DFT results

According to GGA-PBEsol, Mg2Zn2S3Se (R3m) has a hole eff. mass (directional harmonic avg.) of 0.404 m0.

According to GGA-PBEsol, BaAl2O4 (P6322) (+2.4% biaxial strain in the (0001) plane, other dimensions held) (remark: doubtful) has a hole eff. mass (directional harmonic avg.) of 2.825 m0.

At the r2SCAN+rVV10 level, ThZrTiO6 (Cm) (+1.6% uniaxial strain along [100], other dimensions held) (remark: doubtful) shows a hole eff. mass (directional harmonic avg.) of 1.558 m0.

At the r2SCAN+D3(BJ) level, C6H10N2O4 (Ibam, No. 72) (pressurized to 6 GPa) shows a hole eff. mass (directional harmonic avg.) of 4.710 m0.

According to rev-vdW-DF2, HfPt2Se5Te (Cm, No. 8) (remark: doubtful: the gap is so narrow that the bands may be inverted) has a hole eff. mass (directional harmonic avg.) of 0.727 m0.

At the r2SCAN meta-GGA level, Mg3Cd3Se4Te2 (P3m1, No. 156) shows a hole eff. mass (directional harmonic avg.) of 0.369 m0, a VRH shear modulus G of 15.48 GPa, a Young's modulus E in the Hill approximation of 41.77 GPa, a stiffness matrix element C11 of 71.59 GPa and a stiffness matrix element C12 of 35.49 GPa.

At the SCAN level, Cs2PbZn2S4 (C2/m, No. 12) ((001) biaxial strain, ε∥ = +1.6%, ε⊥ = 0) shows a hole eff. mass (directional harmonic avg.) of 1.248 m0.

At the vdW-DF level, MgZrSi2O7 (C2) shows a hole eff. mass (directional harmonic avg.) of 2.774 m0.

According to HSE03, C10H8I2N2Pt (C2/c, No. 15) (pressurized to 4 GPa) (remark: doubtful) has a hole eff. mass (directional harmonic avg.) of 1.946 m0.

According to rev-vdW-DF2, GeBr3 (R-3) has a hole eff. mass (directional harmonic avg.) of 1.697 m0.

According to PBEsol+U, Cd5ZnSTe5 (Pmm2, No. 25) has a hole eff. mass (directional harmonic avg.) of 0.146 m0.

According to r2SCAN+D4, C14H12N2S4 (P-1, No. 2) (pressurized to 2 GPa) has a hole eff. mass (directional harmonic avg.) of 2.797 m0.

At the MS-PBEl level, Ag2MgSnS4 (I-42m, No. 121) shows a hole eff. mass (directional harmonic avg.) of 0.465 m0.

According to DFT-LDA, SbCl5 (P21/c, No. 14) (pressurized to 4 GPa) (remark: doubtful) has a hole eff. mass (directional harmonic avg.) of 3.439 m0.

At the DFT-LDA level, KCN (R3m, No. 160) shows a hole eff. mass (directional harmonic avg.) of 2.950 m0.

According to DFT-LDA, C4H4O2 (P-1, No. 2) (pressurized to 4 GPa) has a hole eff. mass (directional harmonic avg.) of 2.390 m0.

According to GLLB-SC, C6H14Te5 (C2, No. 5) (pressurized to 3 GPa) has a hole eff. mass (directional harmonic avg.) of 2.239 m0.

At the DFT-LDA level, GeSi13 (Cm, No. 8) (pressurized to 1.5 GPa) shows a hole eff. mass (directional harmonic avg.) of 0.219 m0.

According to OFR2, LiZn2AlO4 (I-42m, No. 121) has a hole eff. mass (directional harmonic avg.) of 0.986 m0.

According to SCAN+rVV10, wurtzite ZnO (+2.4% biaxial strain parallel to (10-10)) has a hole eff. mass (directional harmonic avg.) of 0.544 m0, a strain energy Es of 7.355 meV atom⁻¹ and a mean in-plane stress σ∥ (positive = tensile) of 4.386 GPa. Experimentally, unstrained ZnO (wurtzite, P63mc) has a hole mass of 0.59 m_e.

At the DFT-LDA level, C7H7ClO4 (P-1, No. 2) (pressurized to 0.5 GPa) (remark: doubtful) shows a hole eff. mass (directional harmonic avg.) of 4.582 m0.

At the HSE06+D3(BJ) level, C2N2Se3 (Pnma, No. 62) (pressurized to 2 GPa) (remark: doubtful) shows a hole eff. mass (directional harmonic avg.) of 1.129 m0.

At the MGGAC level, KAg2PSe4 (I222, No. 23) (lattice fixed to that of KAu2PSe4) shows a hole eff. mass (directional harmonic avg.) of 0.497 m0.

According to GGA-PBEsol, Cs3Rb2CuBiSb (R3m) (at 2 GPa) has a hole eff. mass (directional harmonic avg.) of 0.884 m0.

At the r2SCAN+D3(BJ) level, Si2HCl5 (P21/c, No. 14) (+3.6% strain applied along the [001] axis) shows a hole eff. mass (directional harmonic avg.) of 2.890 m0.

According to mTASK, RuN3O3I (P63mc, No. 186) (remark: doubtful) has a hole eff. mass (directional harmonic avg.) of 4.346 m0.

At the optB88-vdW level, C6H5IN2 (P-1, No. 2) (remark: doubtful) shows a hole eff. mass (directional harmonic avg.) of 3.325 m0.

At the r2SCAN+D3(BJ)-ATM level, C7H8O2Te (P-1, No. 2) (pressurized to 4 GPa) (remark: doubtful: the cell isn't fully relaxed) shows a hole eff. mass (directional harmonic avg.) of 1.365 m0.

At the GGA-PBEsol level, rocksaline MgWN2 (-1% biaxial strain parallel to (0001)) shows a hole eff. mass (directional harmonic avg.) of 0.379 m0, a strain energy Es of 5.041 meV atom⁻¹ and a mean in-plane stress σ∥ (positive = tensile) of -7.765 GPa.

At the r2SCAN meta-GGA level, CsHgAlF6 (P312) (remark: doubtful: two programs disagree under PBEsol) shows a hole eff. mass (directional harmonic avg.) of 6.586 m0.

At the AM05 level, La2SiO5 (C2/c, No. 15) (+3% biaxial strain parallel to (001)) shows a hole eff. mass (directional harmonic avg.) of 2.557 m0.

According to PBEsol+D3(BJ), Cu2CdSiS2Se2 (C2) (+0.75% shear strain between [100] and [010]) has a hole eff. mass (directional harmonic avg.) of 0.336 m0.